DFT results

## 4H-SiC (P63mc, no. 186), point defect Be_{Si}, on the hexagonal site of Si, net spin 2 μB at charge 0 and 1 μB at charge -1
HISS results
remark: the spin is unsure; the carrier changes its orbital on the way; from an extrapolated curve; such barriers missed their lab check, and real ones can be far lower
Marcus barrier height for electron trapping at the defect with charge 0: 2.32 eV
height of the crossing point above the initial-state minimum in the configuration coordinate diagram, hole capture at q = -1: 0.00 eV
nonradiative hole capture barrier in the Marcus approximation, charge state -1 before capture: 0.00 eV

## hexagonal La2O3 (P-3m1), vacancy of La, net spin 1 μB at charge -2 and 0 μB at charge -3
HISS results
remark: one charge is never the lowest (negative U); from an extrapolated curve; such barriers missed their lab check, and real ones can be far lower
Marcus barrier height for electron trapping at the defect with charge -2: 1.89 eV